First-principles data

amorphous phase of InGaZnO4 (3 K/ps quench), Ga atom (neighbours O at 1.81, 1.81 and 1.87 Å; nearest metal Zn at 2.82 Å; 1.55 Å from the defect) with the most spin in its sphere at an O vacancy (charge +1; the missing O was bonded to 2 In, 1 Ga and 1 Zn; nearest metals Ga at 1.5 Å, Zn at 2.0 Å, In at 2.1 Å, In at 2.6 Å and Zn at 3.3 Å) | LAK on r2SCAN geometries (remark: a learned potential made the glass; this form is never the stable one in HSE06) | net s spin on the atom (in its PAW sphere) 0.059 electrons | net p spin on the atom (in its PAW sphere) 0.080 electrons | net d spin on the atom (in its PAW sphere) 0.010 electrons
gaseous Ti(NMe2)4(OMe2) | PBE0-D3(BJ) | shortest Ti-N distance (centre to ligand) 1.891 Å | longest Ti-N distance (centre to ligand) 1.913 Å | Ti-O distance (centre to ligand) 4.609 Å | intrinsic atomic orbital charge on the central Ti 1.32 e | Bader charge on the central Ti 2.12 e
dissociation of adsorbed Cp into adsorbed cyclo[CCHCHCHCH] and an adsorbed H atom on the Si-terminated NbSi2(10-12) surface | rev-vdW-DF2 | C-H distance in the transition state (breaking bond) 1.53 Å | magnitude of the transition state's imaginary frequency (rigid slab) 1019 cm-1 | net Bader charge on the adsorbate in the transition state -1.00 e | zero-point correction to the forward barrier -0.16 eV
clean TiN(100), reaction HBpin → B(pin)* + H* (HBpin = pinacolborane), 1.16 nm² cell | optB88-vdW//r2SCAN+rVV10 (remark: not checked against measurements) | reaction energy (from the separated reactants to the adsorbed products) -0.72 eV
C on Se's site beside a vacancy of Se across the layer in free-standing monolayer 2H-WSe2 | rev-vdW-DF2 (remark: such values missed their lab check) | transition level above valence band (0/-1) 1.43 eV | transition level below conduction band (0/-1) 0.17 eV | transition level relative to the vacuum level (0/-1) -3.88 eV
single Cu adatom on monolayer MoS2 under 3% of biaxial tension | r2SCAN+rVV10 (remark: may depend on the cell and k-mesh) | distance to the nearest S atom (at its lowest site) 2.22 Å | height above the clean surface's outermost atom (at its lowest site) 1.10 Å | Bader charge (at its lowest site) 0.57 e | magnitude of its Hirshfeld spin moment (at its lowest site) 0.03 μB
elementary step Al(CH3)2BrCl* → Al(CH3)BrCl* + CH3* on Al-terminated γ-phase TiAl(110) | optB88-vdW//rev-vdW-DF2 (remark: the same calculation in rev-vdW-DF2 missed its lab check; a lower path, on which other bonds change too, may exist) | activation barrier from the adsorbed reactant 1.10 eV
CH2C(C)CO on the (10-15) surface of ruthenium | rev-vdW-DF2 | shortest bond from adsorbate C to surface Ru 1.98 Å | shortest bond from adsorbate O to surface Ru 2.19 Å | longest C-C bond length within the adsorbate 1.48 Å | C-H bond length within the adsorbate 1.10 Å | C-O bond length within the adsorbate 1.35 Å
layered hexagonal (held flat) AlN with In on 33.3% of the cation sites, clamped to the wurtzite phase's (0001) plane at +2% biaxial strain, one quasi-random Al32In16N48 cell | HSE06 on r2SCAN+rVV10 geometries (remark: not checked against measurements) | highest filled level relative to the wurtzite film's (aligned at the anions) 0.66 eV | lowest empty level relative to the wurtzite film's (aligned at the anions) 0.44 eV
(101) surface of α-cristobalite SiO2 with 4.9 NH2 groups per nm², band of the N-H stretch of NH bonded to Hf and Si (one mode per cell) at the reacting site after the step N-H* + HfCl4 → N-HfCl3* + HCl, 1.6 nm² cell | PBEsol (remark: not checked against measurements; one of several forms of this termination; the product may have lower forms) | infrared intensity (per cell, field normal to the surface) 0.4 km/mol
polar o-phase (Pca21) HfO2 (001) film with 6 layers of metal ions and vacuum on both sides, polar axis c, 1×2 cell, with 3 × (OH⁻ added on the positive face and H⁺ added on the negative face) per 52 Å² cell | r2SCAN on r2SCAN+rVV10 geometries (remark: not checked against measurements; sensitive to the arrangement of H) | vacuum level at the polarization's positive face minus that at its negative face 0.72 eV
reaction MoH2(EtCp)2(g) + 4 CH3CH2OH(g) → Mo(s) + 4 CH3CHO(g) + 7 C2H4(g) | ωB97M(2) with measured sublimation enthalpies (remark: the same calculation in ωB97M-V missed its lab check) | reaction enthalpy at 298 K 5.62 eV
a single Ru adatom on one layer of pseudomorphic Nb on W(110) | RPBE (remark: the same calculation in r2SCAN+rVV10 missed its lab check on metal adatoms; the added element's arrangement is assumed) | adsorption energy from the free atom (negative if bound) -5.862 eV
the reaction AlBr2Cl* → AlBr2* + Cl* on Al/Sc-terminated Al3Sc(111) | harmonic transition-state theory on r2SCAN+rVV10//rev-vdW-DF2 (remark: the same calculation in rev-vdW-DF2 missed its lab check on barriers) | log10 of the forward rate constant in s⁻¹ (200 °C) 9.8 | log10 of the forward rate constant in s⁻¹ (300 °C) 10.3 | log10 of the forward rate constant in s⁻¹ (400 °C) 10.6 | log10 of the backward rate constant in s⁻¹ (300 °C, per site at unit coverages) 9.1 | log10 of the reaction probability per collision from the gas (300 °C) 0.0
polar orthorhombic (Pca21) Hf0.5Zr0.5O2 with Ca on 6.25% of the cation sites and Nb on 12.5% of the cation sites, stress-free, one quasi-random Hf13Zr13Nb4Ca2O64 cell, uniform polarization reversal with the polar and spacer layers swapping roles | r2SCAN+rVV10 (remark: this method missed its lab check; real films switch at far lower fields) | intrinsic coercive field from the path's steepest slope (forward) 9.9 MV/cm | intrinsic coercive field from the path's steepest slope (backward) 9.9 MV/cm
H⁻ formation from gaseous SnH(CF3) by electron-induced ion-pair dissociation, leaving Sn(CF3)⁺ | CCSD(T)//ωB97X-D3(BJ) (remark: not checked against measurements) | thermochemical threshold energy at 0 K 9.60 eV